formula	space group	method	remark	result
rhombohedral CaCN2(01-12)/SiO2(110) (I-42d)	-	r2SCAN+rVV10 with HSE06 band edges	-	valence offset (film less substrate) 2.80 eV; conduction offset (film less substrate) -0.175 eV
film of face-centered cubic Ag(100) on cubic AgCl(100)	-	r2SCAN+rVV10	this method failed a lab check: work of separation	work of separation 1.05 J/m²
tetragonal Bi2O2Se(103)/tetragonal BaSe3(100)	-	r2SCAN+rVV10 with HSE06 band edges	-	valence offset (film less substrate) -0.0824 eV; conduction offset (film less substrate) -0.992 eV
film of L10 NbIr(100) on monoclinic Hf2Te(001)	-	r2SCAN+rVV10	-	work of separation 3.03 J/m²; shortest distance across 2.60 Å; contact potential 1.17 eV
hexagonal Bi3CuTi2Zr3	P6_3/mcm, hexagonal	r2SCAN+rVV10	-	calculated band gap 0.00 eV
Ho on SiGe(001)	-	r2SCAN with HSE06 band edges	4f levels left out	electron barrier 0.290 eV; hole barrier 0.745 eV
tetragonal SrO2(001)/orthorhombic Bi2TeO6(010)	-	r2SCAN+rVV10 with HSE06 band edges	-	valence offset (film less substrate) 0.957 eV; conduction offset (film less substrate) 2.70 eV
film of hexagonal Pt2Ge(10-10) on orthorhombic Cu3Sn(001)	-	r2SCAN+rVV10	-	work of separation 2.50 J/m²; shortest distance across 2.45 Å; contact potential 0.526 eV
film of trigonal Sm2O2S(0001) on cubic AlP(111)B, fit 3	-	r2SCAN+rVV10	-	work of separation 1.39 J/m²; shortest distance across 1.73 Å; interface dipole -0.347 eV
cubic PbTiO3(110)/monoclinic BaTi2O5(10-1)	-	r2SCAN+rVV10 with HSE06 band edges	-	valence offset (film less substrate) 0.738 eV; conduction offset (film less substrate) -0.125 eV
film of hexagonal Mg(10-10) on orthorhombic Ag2BaSnSe4(001), fit 4	-	r2SCAN+rVV10	-	shortest distance across 2.54 Å; interface dipole -0.841 eV
rhombohedral InGaZnO4(11-20)/rhombohedral ZnPdF6(01-12)	-	r2SCAN+rVV10 with HSE06 band edges	-	valence offset (film less substrate) 2.49 eV; conduction offset (film less substrate) 1.57 eV
film of cubic LaH2(110) on cubic AlP(110)	-	r2SCAN+rVV10	this method failed a lab check: work of separation	work of separation 1.77 J/m²
tetragonal Sn2GaNb5	I4/mcm, tetragonal	DFT (r2SCAN)	-	density 8.73 g/cm³; energy above competing phases -20 meV/atom; cohesive energy 5.50 eV/atom; states at Fermi level 0.55 per eV per atom
Ir(111)/ThO2(111) (fluorite structure) stack	-	r2SCAN+rVV10 with HSE06 band edges	-	electron barrier 3.16 eV
rhombohedral Ca2AsI	R-3m, rhombohedral	r2SCAN+rVV10	-	net magnetic moment 0.00 μB/atom
film of orthorhombic NbB(001) on fcc Ni(111)	-	r2SCAN+rVV10	-	work of separation 4.46 J/m²; shortest distance across 2.04 Å; contact potential -1.58 eV
Fm-3m Cu(100) on P4/nmm BaHI(001)	-	r2SCAN+rVV10 with HSE06 band edges	this method failed a lab check: a barrier's change between two metals on one substrate	electron barrier 1.17 eV; hole barrier 2.32 eV
orthorhombic Mo2C(101)/trigonal Te(10-10) interface	-	r2SCAN+rVV10 with HSE06 band edges	this method failed a lab check: a barrier's change between two metals on one substrate	electron barrier 0.291 eV; hole barrier 0.121 eV
Immm LiC(011) on I41/a CaMoO4(001)	-	r2SCAN+rVV10	-	work of separation 0.676 J/m²; shortest distance across 1.91 Å; interface dipole -0.366 eV
I41md NbAs(001) on P43212 SiO2(001)	-	r2SCAN+rVV10 with HSE06 band edges	this method failed a lab check: a barrier's change between two metals on one substrate	electron barrier 2.95 eV; hole barrier 4.64 eV
P213 CoSi(110) on Fm-3m PbS(100), fit 2	-	r2SCAN+rVV10 with HSE06 band edges	this method failed a lab check: a barrier's change between two metals on one substrate	hole barrier 0.283 eV
film of cubic PbSe(100) on cubic Si(100)	-	r2SCAN+rVV10	-	shortest distance across 2.29 Å; interface dipole -0.584 eV
hexagonal MoS2(0001)/chalcopyrite CuBS2(110)	-	r2SCAN+rVV10 with HSE06 band edges	-	valence offset (film less substrate) 0.351 eV; conduction offset (film less substrate) -0.939 eV